Calculated properties

Si, nearest-neighbor $\mathrm{In_{Si}}$–$\mathrm{C_{i}}$ pair, charge 0, spin 1/2, about Cs symmetry, nucleus: In with 5 Si at 2.54 to 3.02 Å, part of the defect, 3.92 Å from the atom with the most spin | DFT-HSE06 (remark: sensitive to the k-mesh) | N↑ − N↓ in the atom's Voronoi cell: 0.000 electrons | atomic p spin population ρ$_{p}$ (PAW sphere): -0.001 electrons | d-orbital spin population in the atom's PAW sphere: 0.001 electrons